{"formula": "GeTe", "sg": "R3m", "case": "polar rhombohedral structure, in compression along [10-10], other stresses relaxed", "xc": "DFT (r2SCAN)", "remark": "past the first instability in r2SCAN", "ε_trans (⊥ load, ⊥ [1̄21̄0]) at ε_axial = −20% [%]": 20.1, "ε_trans (⊥ load, ⊥ [1̄21̄0]) at ε_axial = −21% [%]": 19.4, "ε_trans (⊥ load, ⊥ [1̄21̄0]) at ε_axial = −21.7% [%]": 19.2, "ε_trans (⊥ load, ⊥ [1̄21̄0]) at ε_axial = −22% [%]": 18.5, "ε_trans (⊥ load, ⊥ [1̄21̄0]) at ε_axial = −22.5% [%]": 17.7, "ε_trans (⊥ load, ⊥ [1̄21̄0]) at ε_axial = −23% [%]": 16.9}
{"formula": "W", "sg": "Im3̄m, No. 229", "case": "ordered alloy with zirconium at a site fraction x = 1/16 on the tungsten sublattice, W₁₅Zr cell in Pm-3m, no net charge, uniaxial-stress tension in [100], other stress components zero", "xc": "DFT (r2SCAN)", "[010] lateral strain at a longitudinal tensile strain of 15% [%]": -4.2, "[010] lateral strain at a longitudinal tensile strain of 17.5% [%]": -5.1, "[010] lateral strain at a longitudinal tensile strain of 20% [%]": -5.9}
{"formula": "Ru", "sg": "P6₃/mmc, No. 194", "case": "ordered alloy with beryllium at a site fraction x = 1/16 on the ruthenium sublattice, Ru₁₅Be (P6̄m2), uncharged cell, stretched in the [0001] direction with all other strains free to relax", "xc": "DFT (r2SCAN)", "remark": "run without spin, though a magnetic state lies lower at the highest stress", "[21̄1̄0] lateral strain at a longitudinal tensile strain of 1% [%]": -0.3, "[21̄1̄0] lateral strain at a longitudinal tensile strain of 2.5% [%]": -0.6, "[21̄1̄0] lateral strain at a longitudinal tensile strain of 5% [%]": -1.1, "[21̄1̄0] lateral strain at a longitudinal tensile strain of 7.5% [%]": -1.5, "[21̄1̄0] lateral strain at a longitudinal tensile strain of 10% [%]": -2.0, "[21̄1̄0] lateral strain at a longitudinal tensile strain of 12.5% [%]": -2.5}
{"formula": "Si", "sg": "Fd3̄m, No. 227", "case": "ordered alloy with sulfur at a site fraction x = 1/16 on the silicon sublattice, Si₁₅S (R3m), uncharged cell, stretched in the [111] direction with all other strains free to relax", "xc": "DFT (r2SCAN)", "remark": "the cell distorts with no load, and only one orientation of that was followed; a metastable form, as the cell has a lower one with no load", "lateral strain normal to both the tensile axis and [11̄0] at 1% elongation [%]": -0.2, "lateral strain normal to both the tensile axis and [11̄0] at 2.5% elongation [%]": -0.5, "lateral strain normal to both the tensile axis and [11̄0] at 5% elongation [%]": -0.9, "lateral strain normal to both the tensile axis and [11̄0] at 7.5% elongation [%]": -1.3, "lateral strain normal to both the tensile axis and [11̄0] at 10% elongation [%]": -1.6, "lateral strain normal to both the tensile axis and [11̄0] at 12.5% elongation [%]": -1.8}
{"formula": "TiN", "sg": "Fm-3m", "case": "ordered alloy with V on 1 of 8 Ti sites, neutral Ti7VN8 cell of symmetry Fm-3m, in tension along [100], other stresses relaxed", "xc": "DFT (r2SCAN)", "[010] lateral strain at a longitudinal tensile strain of 1% [%]": -0.2, "[010] lateral strain at a longitudinal tensile strain of 2.5% [%]": -0.4, "[010] lateral strain at a longitudinal tensile strain of 5% [%]": -0.8, "[010] lateral strain at a longitudinal tensile strain of 7.5% [%]": -1.1, "[010] lateral strain at a longitudinal tensile strain of 10% [%]": -1.4, "[010] lateral strain at a longitudinal tensile strain of 12.5% [%]": -1.8}